DFT results

Within rev-vdW-DF2, AgTa4 (I4/m) is found to have a density of electronic states g(E) within roughly 0.2 eV on either side of the Fermi level of 0.828 states/eV per atom.